Simulation summary

formula	symmetry	system	functional	result	experimental value
L10 PtPd	-	-0.5% biaxial strain in the (001) plane	DFT-PBEsol	min. optical phonon freq. at Γ (imag. as negative) 148.6 cm-1	-
MgCdS2	R3m, rhombohedral	-	PET-OMat-S (machine-learned potential)	min. optical phonon freq. at Γ (imag. as negative) 60.71 cm-1	-
GaAlSb2	P-4m2, tetragonal	+2% uniaxial strain along [110]	DFT (LDA)	min. optical phonon freq. at Γ (imag. as negative) 58.08 cm-1	-
SnGe	P6_3mc, hexagonal	+2.4% uniaxial strain along [0001], other dimensions held	GFN1-xTB (tight binding)	min. optical phonon freq. at Γ (imag. as negative) 34.21 cm-1	-
titanium monosilicide (TiSi)	Cmmm, orthorhombic	+3% biaxial strain in the (001) plane	DFT-r2SCAN	min. optical phonon freq. at Γ (imag. as negative) 137.2 cm-1	-
ThZr2O6	C2/m	-	MACE-MPA-0 (machine-learned potential)	min. optical phonon freq. at Γ (imag. as negative) 92.85 cm-1	-
NaLuVO4	I4mm	-	PET-OMat-S (machine-learned potential)	min. optical phonon freq. at Γ (imag. as negative) -114.2 cm-1	-
GaAl4As5	Imm2, orthorhombic	+0.5% uniaxial strain along [001]	DFT (LDA)	min. optical phonon freq. at Γ (imag. as negative) 67.24 cm-1; direction-averaged optical dielectric constant 10.20; zero-frequency electronic refractive index (directional average) 3.194	-
AlBNAs	P-6m2, hexagonal	-	PBE+D3(BJ)	min. optical phonon freq. at Γ (imag. as negative) -55.29 cm-1	-
Al3P2As	P3m1	-	DFT-r2SCAN	min. optical phonon freq. at Γ (imag. as negative) 83.88 cm-1; direction-averaged optical dielectric constant 7.602	-
SrHfO3	Imma	+1% uniaxial strain along [100]	DFT-PBEsol	min. optical phonon freq. at Γ (imag. as negative) 64.41 cm-1; direction-averaged optical dielectric constant 4.433; zero-frequency electronic refractive index (directional average) 2.105	-
lanarkite (Pb2SO5)	-	-	DFT-PBEsol	min. optical phonon freq. at Γ (imag. as negative) 35.94 cm-1; direction-averaged optical dielectric constant 4.132; zero-frequency electronic refractive index (directional average) 2.033	refractive index 2.007 (lanarkite, at 589 nm)
VWC2	P-6m2, hexagonal	-	DFT-PBE	min. optical phonon freq. at Γ (imag. as negative) 242.5 cm-1	-
CuPt-ordered In2AsSb	R3m	-	WC	min. optical phonon freq. at Γ (imag. as negative) 36.02 cm-1	-
GeCuPF	P4/mmm, tetragonal	-	PET-MAD-S 1.6 (machine-learned potential)	min. optical phonon freq. at Γ (imag. as negative) -199.9 cm-1	-
Al4Te2SeS	P3m1, trigonal	at 4 GPa	r2SCAN+D4	min. optical phonon freq. at Γ (imag. as negative) 35.12 cm-1	-
alpha-hafnium	-	-	SevenNet-0 (machine-learned potential)	min. optical phonon freq. at Γ (imag. as negative) 35.39 cm-1	-
2H-silver	-	+0.5% uniaxial strain along [0001]	EAM (force field)	min. optical phonon freq. at Γ (imag. as negative) 62.32 cm-1	-
In2GaAs3	Imm2, orthorhombic	-	DFT-PBEsol	min. optical phonon freq. at Γ (imag. as negative) 51.48 cm-1	-
Cu2O	Pn-3m	+3% biaxial strain in the (001) plane	rigid-ion Morse (force field)	min. optical phonon freq. at Γ (imag. as negative) -66.44 cm-1	-
K2ClBr	R-3m	-2% biaxial strain in the (0001) plane	DFT-PBEsol	min. optical phonon freq. at Γ (imag. as negative) 88.11 cm-1; direction-averaged optical dielectric constant 2.533	-
Hf2Rh3Pt3B2	P4mm, tetragonal	-	MACE-MPA-0 (machine-learned potential)	min. optical phonon freq. at Γ (imag. as negative) -36.43 cm-1	-
CuPt-type InGaP2	-	-1.2% biaxial strain in the (10-10) plane	PET-OMat-S+D3(BJ) (machine-learned potential)	min. optical phonon freq. at Γ (imag. as negative) 47.73 cm-1	-
HfSnSi2O8	I-4m2, tetragonal	-2.4% biaxial strain in the (001) plane	MACE-MPA-0 (machine-learned potential)	min. optical phonon freq. at Γ (imag. as negative) 112.4 cm-1	-
CsAg2In2As3	P-4m2, tetragonal	+0.75% biaxial strain in the (001) plane	DFT-PBEsol	min. optical phonon freq. at Γ (imag. as negative) -131.2 cm-1	-
TlBiTeSe	C2/m, monoclinic	-	AM05	min. optical phonon freq. at Γ (imag. as negative) 37.17 cm-1	-
ErYZnCd	F-43m, cubic	-	PET-OMat-S (machine-learned potential)	min. optical phonon freq. at Γ (imag. as negative) 81.19 cm-1	-
InGaPSb	P3m1, trigonal	+2.4% biaxial strain in the (0001) plane, other dimensions held	DFT (LDA)	min. optical phonon freq. at Γ (imag. as negative) 45.41 cm-1	-
zinc-blende gallium arsenide	-	-2.4% biaxial strain in the (001) plane	PW91	min. optical phonon freq. at Γ (imag. as negative) 266.6 cm-1	-
HfSiC2	P6_3mc, hexagonal	+0.5% biaxial strain in the (10-10) plane	DFT-r2SCAN	min. optical phonon freq. at Γ (imag. as negative) 50.21 cm-1; direction-averaged optical dielectric constant 10.88; zero-frequency electronic refractive index (directional average) 3.298	-
Al8P3As5	Pm, monoclinic	-	GFN1-xTB (tight binding)	min. optical phonon freq. at Γ (imag. as negative) 41.90 cm-1	-
InAlPSb	Pmm2, orthorhombic	on the lattice of InGaPSb	DFT-PBE	min. optical phonon freq. at Γ (imag. as negative) 65.12 cm-1	-